Formula, Symmetry, Method, Bulk modulus B [GPa]
HfZr₅VSb₂, No. 38, GGA-PBEsol, 117